Simulation summary

Compound; Space group; Case; Theory; Result
Zr3Hf2S10; #139; -; MACE-MPA-0 (machine-learned potential); lowest ω_opt(Γ) (< 0 if imaginary) -69.96 1/cm
TlGaSeTe; P-6m2; +3% biaxial strain in the (0001) plane; PBE+D3(BJ); "a-axis length 4.249 Å; c lattice constant 16.00 Å; calculated density 6.380 g/cm³; average nearest-neighbor distance ⟨d_NN⟩ 2.675 Å; shortest center-to-vertex distance in the Tl coordination polyhedron 2.755 Å; longest Tl–X distance (X = first-shell neighbor) 2.872 Å"
GeSiC2; #115; -0.75% biaxial strain in the (001) plane; SevenNet-0+D3(BJ) (machine-learned potential); volume 11 Å³/atom
Hf5Al2C3; R-3m; -; DFT (PBE); "a-axis length 3.283 Å; c lattice constant 51.12 Å; calculated density 10.25 g/cm³; average nearest-neighbor distance ⟨d_NN⟩ 2.411 Å; shortest center-to-vertex distance in the Hf coordination polyhedron 2.230 Å; longest Hf–X distance (X = first-shell neighbor) 2.349 Å"
GeGa4Te7; P-3m1; -; r2SCAN meta-GGA; calculated E_gap 0.0 eV
Ni2Ti2GeSi3; #6; -; DFT-LDA; lowest ω_opt(Γ) (< 0 if imaginary) -43.89 1/cm
SrAl2ZrO6; R32; at 3 GPa; HSE06 hybrid DFT; calculated E_gap 5.0 eV
HgZnS2; P2; -2.4% uniaxial strain along [001]; DFT (PBEsol); "longest S–X distance (X = first-shell neighbor) 2.612 Å; avg. transverse strain ε_T 0.960 %"